{"compound": "wurtzite ZnO(10-10) fluorinated to 11.9 F/nm²", "system": "surface Zn atom (bonded to 3 F and O, and to Cl of the adsorbate; 1.4 Å below the adsorbate-free surface's top heavy atom) beside intact adsorbed HfCl4, coverage 0.75 × 10¹⁴ cm⁻²", "method": "PBEsol ΔSCF on r2SCAN+rVV10 geometries", "remark": "its lab check passed, but had no case like this; the surface is metastable, as it has a lower form; its calibration, in a metal, may not carry over; at best metastable, as a reacted form is lower; a bond of the surface opens", "binding energy E_b of the zinc 2p3/2 level with respect to the vacuum level of the surface without adsorbates (calibrated to one measured line) [eV]": 1028.08}